r²SCAN+rVV10 gives ZrSnS4 (C2/m) a field gradient Vzz (Zr) of 4.66 ×10²¹ V/m², a field gradient's asymmetry (Zr) of 0.28, a quadrupole coupling size (Zr) of 19.9 MHz, a highest NQR line (Zr) of 5.87 MHz, a field gradient Vzz (Sn) of 5.06 ×10²¹ V/m² and a field gradient's asymmetry (Sn) of 0.15.

r²SCAN predicts that Fe₆IrPt intermetallic (#123) has a site moments (Ir) of 0.84 μB and a site moments (Pt) of 0.55 μB.

r²SCAN gives Pd4Zn3Si (I4/mmm) a colour CIELAB (L*) of 78, a colour CIELAB (a*) of 8, a colour CIELAB (b*) of 21 and a colour CIELAB (C*) of 22.

r²SCAN gives AsGe₂Ni₈ (#12) an electrons per atom (filled shells, As 4s) of 1.6, a band centre from the Fermi level (filled shells, As 4s) of -12.96 eV, an electrons per atom (filled shells, As 4p) of 3.8 and a band centre from the Fermi level (filled shells, As 4p) of -5.59 eV.